[r²SCAN+U] PaMnGe2O8 (I-4m2, #119): net magnetization = 0.33 μ_B/atom
[r2SCAN meta-GGA] Ti6CO3N2 (C2/m, #12): Fermi-level DOS projected onto Ti 3d orbitals (per eV per Ti atom) = 0.77, Fermi-level DOS projected onto C 2p orbitals (per eV per C atom) = 0.041, Fermi-level DOS projected onto O 2p orbitals (per eV per O atom) = 0.083, Fermi-level DOS projected onto N 2p orbitals (per eV per N atom) = 0.045
[r2SCAN meta-GGA] Sr3Al2O6 (I4/mmm): Al 3p orbital occupancy per atom = 0.7, mean energy of the filled aluminum 3p states measured from the valence band edge = -4.02 eV, O 2p orbital occupancy per atom = 5.3, mean energy of the filled oxygen 2p states measured from the valence band edge = -2.59 eV
[r²SCAN+rVV10] LaAsSe (P2_1/m, #11): Fermi-level density of states = 0.013 per eV per atom